orthorhombic MnRuGa6 (Cmmm, #65), double counting: fixed, kelvin: 600 / PBEsol+DMFT at 600 K with a fixed double counting, paramagnetic / paramagnetic DMFT band gap: 0.0 eV / DMFT mass enhancement: 2.00 / DMFT Sommerfeld coefficient per mole of formula units: 30.4 mJ/(mol K²) / long-lived local magnetic moment (DMFT): 1.00 Bohr magnetons / DMFT instantaneous local magnetic moment: 2.13 Bohr magnetons